We ran r2SCAN on AgZnSi3AsP4 (space group P1) and found that its formation enthalpy is -0.2 eV per atom.

When HgNbHSe2 (space group P-6m2) is calculated with r2SCAN+rVV10, the formation enthalpy is -0.7 eV per atom.